Simulation summary

r²SCAN+rVV10 run on clean monoclinic HfO2(-111) surface, ligand transfer O* + SOCl2 → O-SOCl* + Cl*, which hands Cl to a top Hf atom (originally bonded to 6 O), 1.31 nm² slab cell (remark: the saddle covers only a later part of the step) finished: Cl-Hf separation at the saddle point (bond formed in the reaction) = 2.55 Å, S-O separation at the saddle point (bond formed in the reaction) = 1.65 Å, r(S-Cl) at the TS, bond broken = 2.59 Å, lower bound on the magnitude of the transition-state imaginary frequency = 133 cm-1
r²SCAN run on an extra O atom in amorphous Al60Ti40, in one cell, at the highest saddle of the easiest endless path, with nearby atoms Al 1.83, Al 1.86, Ti 1.96, Ti 2.47 Å away (remark: a learned potential made the glass) finished: imaginary vibrational frequency of O in the fixed host (lowest of three modes) = 100 cm⁻¹, middle of the three O normal-mode frequencies in a rigid host = 423 cm-1, highest of the three O vibrational frequencies with host atoms fixed = 587 cm-1